Calculated properties

unsupported ultrathin film of rutile-phase TiO2 (P42/mnm) consisting of 6 cation planes parallel to (110), p(2×1), clean surfaces, 1 Ce on Ti sites per 38 Å², dopants in the top cation layer | r²SCAN+rVV10 (remark: not checked against measurements) | solution energy (taking up fluorite CeO2 and giving off rutile TiO2) 1.389 eV per Ce | change on doping in the vacuum-level step (face near the dopants minus far face) -1.77 eV
freestanding (-111)-oriented monoclinic ZrO2 (P21/c) thin film with a thickness of 6 cation layers, bare film, 1 Zr replaced by Ce per 44 Å², dopants in the central layers | r²SCAN+rVV10 (remark: not checked against measurements) | solution energy (taking up fluorite CeO2 and giving off monoclinic ZrO2) 0.845 eV per Ce | magnitude of the change on doping in the vacuum-level step 0.06 eV